MgAg9In2 [P4/mmm] by r2SCAN meta-GGA => mean Bader atomic volume of magnesium 6.2 Å³, mean Bader atomic volume of silver 19.3 Å³, mean Bader atomic volume of indium 18.4 Å³
PaOS [P4/nmm] by r2SCAN meta-GGA => mean Bader atomic volume of protactinium 17.0 Å³, mean Bader atomic volume of oxygen 10.7 Å³, mean Bader atomic volume of sulfur 21.9 Å³
K4AgF5 [I4/m] by r2SCAN meta-GGA => mean Bader atomic volume of potassium 18.9 Å³, mean Bader atomic volume of silver 21.2 Å³, mean Bader atomic volume of fluorine 16.4 Å³
Ca2Ru12P7 [P-6] by r2SCAN meta-GGA => mean Bader atomic volume of calcium 11.9 Å³, mean Bader atomic volume of ruthenium 15.0 Å³, mean Bader atomic volume of phosphorus 13.6 Å³
TlFePuO6 [C2/c] by r2SCAN+U => mean Bader atomic volume of thallium 16.6 Å³, mean Bader atomic volume of iron 7.7 Å³, mean Bader atomic volume of plutonium 14.0 Å³, mean Bader atomic volume of oxygen 13.6 Å³
Cs2Ce2NpS6 [C2/m] by r2SCAN+rVV10 => mean Bader atomic volume of cesium 38.4 Å³, mean Bader atomic volume of cerium 20.6 Å³, mean Bader atomic volume of neptunium 19.5 Å³, mean Bader atomic volume of sulfur 34.3 Å³
TiAs2Te6 [C2/m] by r2SCAN+rVV10 => mean Bader atomic volume of titanium 11.0 Å³, mean Bader atomic volume of arsenic 19.7 Å³, mean Bader atomic volume of tellurium 33.8 Å³
Ca3HoSb3 [Cc] by r2SCAN+rVV10 => mean Bader atomic volume of calcium 15.1 Å³, mean Bader atomic volume of holmium 18.9 Å³, mean Bader atomic volume of antimony 46.7 Å³
ScNi3 [P63/mmc] by r2SCAN meta-GGA => mean Bader atomic volume of scandium 9.6 Å³, mean Bader atomic volume of nickel 13.6 Å³
C2H14B2N2 [P21/c] by r2SCAN+rVV10 => mean Bader atomic volume of carbon 9.3 Å³, mean Bader atomic volume of hydrogen 7.6 Å³, mean Bader atomic volume of boron 2.7 Å³, mean Bader atomic volume of nitrogen 11.2 Å³
Sr2MgAu3In4 [P-4m2] by r2SCAN meta-GGA => mean Bader atomic volume of strontium 20.5 Å³, mean Bader atomic volume of magnesium 8.3 Å³, mean Bader atomic volume of gold 31.5 Å³, mean Bader atomic volume of indium 27.0 Å³
C30H26Co3O16 [P-1] by r2SCAN+rVV10 => mean Bader atomic volume of cobalt 9.2 Å³, mean Bader atomic volume of hydrogen 4.7 Å³, mean Bader atomic volume of carbon 10.0 Å³, mean Bader atomic volume of oxygen 15.1 Å³
Sr3Cu2 [R-3] by r2SCAN meta-GGA => mean Bader atomic volume of strontium 28.8 Å³, mean Bader atomic volume of copper 40.2 Å³
Ba6As2PTe [P21/c] by r2SCAN+rVV10 => mean Bader atomic volume of barium 35.0 Å³, mean Bader atomic volume of arsenic 54.6 Å³, mean Bader atomic volume of phosphorus 43.1 Å³, mean Bader atomic volume of tellurium 55.0 Å³
Rb2NaSbCl6 [Fm-3m] by r2SCAN+rVV10 => mean Bader atomic volume of rubidium 31.3 Å³, mean Bader atomic volume of sodium 8.3 Å³, mean Bader atomic volume of antimony 17.6 Å³, mean Bader atomic volume of chlorine 34.5 Å³
strontium bromapatite (Sr5(PO4)3Br) by r2SCAN meta-GGA => mean Bader atomic volume of strontium 16.8 Å³, mean Bader atomic volume of phosphorus 2.8 Å³, mean Bader atomic volume of oxygen 15.7 Å³, mean Bader atomic volume of bromine 30.9 Å³
C15H19CoO [P-1] by r2SCAN+rVV10 => mean Bader atomic volume of cobalt 11.2 Å³, mean Bader atomic volume of hydrogen 6.8 Å³, mean Bader atomic volume of carbon 9.9 Å³, mean Bader atomic volume of oxygen 18.7 Å³
RaAl2Si2O8 [P-3] by r2SCAN meta-GGA => mean Bader atomic volume of radium 29.3 Å³, mean Bader atomic volume of aluminum 3.5 Å³, mean Bader atomic volume of silicon 2.8 Å³, mean Bader atomic volume of oxygen 18.0 Å³
Li6CdI8 [Fm-3m] by r2SCAN+rVV10 => mean Bader atomic volume of lithium 4.2 Å³, mean Bader atomic volume of cadmium 18.3 Å³, mean Bader atomic volume of iodine 48.0 Å³
Zr3RhIr2Zn3 [P-62m] by r2SCAN meta-GGA => mean Bader atomic volume of zirconium 13.4 Å³, mean Bader atomic volume of rhodium 19.9 Å³, mean Bader atomic volume of iridium 23.6 Å³, mean Bader atomic volume of zinc 14.4 Å³
Ca6AgAu [I4/mmm] by r2SCAN meta-GGA => mean Bader atomic volume of calcium 29.1 Å³, mean Bader atomic volume of silver 44.2 Å³, mean Bader atomic volume of gold 45.8 Å³
Sc2Pt4AlGe [Amm2] by r2SCAN meta-GGA => mean Bader atomic volume of scandium 10.2 Å³, mean Bader atomic volume of platinum 23.0 Å³, mean Bader atomic volume of aluminum 5.7 Å³, mean Bader atomic volume of germanium 13.7 Å³
Co(HSeO3)2·2H2O [P21/c] by r2SCAN+U+rVV10 => mean Bader atomic volume of cobalt 9.3 Å³, mean Bader atomic volume of hydrogen 1.7 Å³, mean Bader atomic volume of selenium 15.1 Å³, mean Bader atomic volume of oxygen 15.3 Å³
Ca3Zn3Ga2 [Cmcm] by r2SCAN meta-GGA => mean Bader atomic volume of calcium 15.3 Å³, mean Bader atomic volume of zinc 26.0 Å³, mean Bader atomic volume of gallium 26.5 Å³
ordered IrGa0.2Al0.8 [P4/mmm] by r2SCAN meta-GGA => mean Bader atomic volume of iridium 21.8 Å³, mean Bader atomic volume of gallium 9.6 Å³, mean Bader atomic volume of aluminum 4.1 Å³
CaMn2Al9 [P6/mmm] by r2SCAN meta-GGA => mean Bader atomic volume of calcium 13.9 Å³, mean Bader atomic volume of manganese 21.7 Å³, mean Bader atomic volume of aluminum 15.6 Å³
Ga12Al6Sn [R-3m] by r2SCAN meta-GGA => mean Bader atomic volume of gallium 20.6 Å³, mean Bader atomic volume of aluminum 13.4 Å³, mean Bader atomic volume of tin 27.1 Å³
CaPtBr5 [C2/c] by r2SCAN+rVV10 => mean Bader atomic volume of calcium 14.7 Å³, mean Bader atomic volume of platinum 17.8 Å³, mean Bader atomic volume of bromine 34.0 Å³
SrAlSi2 [P-3m1] by r2SCAN meta-GGA => mean Bader atomic volume of strontium 19.6 Å³, mean Bader atomic volume of aluminum 8.2 Å³, mean Bader atomic volume of silicon 31.9 Å³
RaMn2O3 [Immm] by r2SCAN+U => mean Bader atomic volume of radium 25.4 Å³, mean Bader atomic volume of manganese 10.7 Å³, mean Bader atomic volume of oxygen 14.0 Å³
KNaZnCl4 [P21/m] by r2SCAN+rVV10 => mean Bader atomic volume of potassium 21.3 Å³, mean Bader atomic volume of sodium 9.8 Å³, mean Bader atomic volume of zinc 11.9 Å³, mean Bader atomic volume of chlorine 33.8 Å³
RhAsSe [P213] by r2SCAN meta-GGA => mean Bader atomic volume of rhodium 16.1 Å³, mean Bader atomic volume of arsenic 17.4 Å³, mean Bader atomic volume of selenium 19.7 Å³